{"compound": "InGa₂P₃", "space_group": "C222₁", "method": "HSE06@PBE", "computed band gap [eV]": 2.10}
{"compound": "AsSbSTe₂", "space_group": "R3m", "method": "DFT-LDA", "mean electron mass [electron masses]": 0.28}
{"compound": "ordered In₀.₅Ga₀.₅Te", "space_group": "P6̄m2", "method": "PBEsol+D3(BJ)-ATM", "energy of formation [eV per atom]": -0.22}
{"compound": "Mg₂Cd₂CaZnS₆", "space_group": "Cm", "method": "r²SCAN", "static permittivity": 7.7}